Q: What does DFT (PBEsol) give for post-perovskite IrNaO3?
A: The mass density is 7.80 g/cm³, the energy relative to competing phases is -27 meV per atom and the D(E_F) is 0.50 per eV per atom.

Q: What does r2SCAN+rVV10 give for cubic CuLiTe (F-43m)?
A: The mass density is 5.90 g/cm³, the energy relative to competing phases is 15 meV per atom and the cohesive energy (E_coh) is 3.36 eV atom⁻¹.

Task: estimate the r2SCAN meta-GGA result for tetragonal Sr2LiGe2 (P4/mbm).
Answer: mass density 3.81 g/cm³, energy relative to competing phases 100 meV per atom, cohesive energy (E_coh) 3.12 eV atom⁻¹ and D(E_F) 0.49 per eV per atom

Q: What does r2SCAN meta-GGA give for orthorhombic MgF2 (Pbca)?
A: The mass density is 3.34 g/cm³, the energy relative to competing phases is 79 meV per atom and the cohesive energy (E_coh) is 4.91 eV atom⁻¹.
In experiments on MgF2 (P42/mnm), the cohesive energy is 4.91 eV per atom (heats of formation). In experiments on MgF2 (sellaite, P42/mnm), the density is 3.17 g/cm³.

Task: estimate the r2SCAN+rVV10 result for rock-salt MgS (Fm-3m).
Answer: mass density 2.68 g/cm³, energy relative to competing phases -846 meV per atom and cohesive energy (E_coh) 4.15 eV atom⁻¹
Experiment gives it a density of 2.68 g/cm³ (pycnometry) and a cohesive energy of 4 eV per atom (from formation heats).

Task: estimate the r2SCAN+rVV10 result for monoclinic Na3GeTe3 (P2_1/c).
Answer: mass density 4.00 g/cm³, energy relative to competing phases 11 meV per atom and cohesive energy (E_coh) 2.92 eV atom⁻¹
When Na3GeTe3 (monoclinic) is measured, the density is 3.91 g/cm³ (X-ray density).

Q: What does r2SCAN+rVV10 give for ThTaN3 (Pm-3m)?
A: The mass density is 11.49 g/cm³, the energy relative to competing phases is 227 meV per atom and the cohesive energy (E_coh) is 7.37 eV atom⁻¹.

Q: What does r2SCAN meta-GGA give for rhombohedral Ga2Sr3O6 (R3c)?
A: The mass density is 4.69 g/cm³, the energy relative to competing phases is 19 meV per atom and the cohesive energy (E_coh) is 5.20 eV atom⁻¹.

Task: estimate the r2SCAN+rVV10 result for HgZnSn2As4 (I-4).
Answer: mass density 6.30 g/cm³, energy relative to competing phases 14 meV per atom, cohesive energy (E_coh) 2.84 eV atom⁻¹ and D(E_F) 0.00 per eV per atom

Q: What does r2SCAN meta-GGA give for monoclinic Mo4O11?
A: The mass density is 4.14 g/cm³, the energy relative to competing phases is -5 meV per atom, the cohesive energy (E_coh) is 5.70 eV atom⁻¹ and the D(E_F) is 0.11 per eV per atom.

Task: estimate the r2SCAN meta-GGA result for orthorhombic GaGd3O6 (Cmc2_1).
Answer: mass density 7.64 g/cm³, energy relative to competing phases -9 meV per atom and cohesive energy (E_coh) 6.54 eV atom⁻¹

Q: What does r2SCAN meta-GGA give for MgO (Fm-3m)?
A: The mass density is 3.60 g/cm³, the energy relative to competing phases is -1570 meV per atom and the cohesive energy (E_coh) is 5.25 eV atom⁻¹.
Experiment gives MgO (Fm-3m) a density of 3.58 g/cm³ (Irtran 5) and a cohesive energy of 1000 kJ/mol (not a direct heat of vaporisation).

Task: estimate the r2SCAN meta-GGA result for hexagonal NbMgN2 (P6_3/mmc).
Answer: mass density 5.69 g/cm³, cohesive energy (E_coh) 5.55 eV atom⁻¹ and D(E_F) 0.327 per eV per atom

Task: estimate the r2SCAN+U result for tetragonal V2GaO4 (I4_1/amd).
Answer: mass density 5.32 g/cm³, energy relative to competing phases -44 meV per atom and D(E_F) 0.13 per eV per atom

Q: What does r2SCAN meta-GGA give for Ga16Sn7TcO32 (Cm)?
A: The mass density is 5.10 g/cm³, the energy relative to competing phases is 126 meV per atom and the cohesive energy (E_coh) is 4.72 eV atom⁻¹.

Q: What does r2SCAN meta-GGA give for monoclinic In2ZnCu2S5 (Cm)?
A: The mass density is 4.63 g/cm³, the energy relative to competing phases is 12 meV per atom and the cohesive energy (E_coh) is 3.57 eV atom⁻¹.

Q: What does r2SCAN meta-GGA give for tetragonal CdHgTe2 (P-4m2)?
A: The mass density is 6.67 g/cm³, the energy relative to competing phases is 5 meV per atom and the cohesive energy (E_coh) is 1.90 eV atom⁻¹.

Task: estimate the r2SCAN+rVV10 result for orthorhombic CuEu (Pnma).
Answer: mass density 7.41 g/cm³, energy relative to competing phases -14 meV per atom, cohesive energy (E_coh) 3.37 eV atom⁻¹ and D(E_F) 0.64 per eV per atom

Q: What does r2SCAN meta-GGA give for tetragonal YOF (P4/nmm)?
A: The mass density is 5.14 g/cm³, the energy relative to competing phases is 17 meV per atom and the cohesive energy (E_coh) is 6.81 eV atom⁻¹.
When YOF (phase not stated) is measured, the density is 5.18 g/cm³.

Task: estimate the r2SCAN+rVV10 result for La3BiO (Pm-3m).
Answer: mass density 8.29 g/cm³, energy relative to competing phases 99 meV per atom, cohesive energy (E_coh) 5.33 eV atom⁻¹ and D(E_F) 1.01 per eV per atom

Q: What does r2SCAN meta-GGA give for NdZnGa (P63mc)?
A: The mass density is 7.11 g/cm³, the energy relative to competing phases is -35 meV per atom and the D(E_F) is 0.11 per eV per atom.

Task: estimate the r2SCAN+U result for triclinic V12La11O36 (P1).
Answer: mass density 6.31 g/cm³ and energy relative to competing phases 12 meV per atom

Task: estimate the r2SCAN meta-GGA result for monoclinic AuCs3 (C2/m).
Answer: mass density 3.07 g/cm³, energy relative to competing phases 11 meV per atom, cohesive energy (E_coh) 1.55 eV atom⁻¹ and D(E_F) 1.01 per eV per atom

Q: What does r2SCAN meta-GGA give for rhombohedral ZrUN2 (R-3m)?
A: The mass density is 11.11 g/cm³, the energy relative to competing phases is -27 meV per atom, the cohesive energy (E_coh) is 6.97 eV atom⁻¹ and the D(E_F) is 0.37 per eV per atom.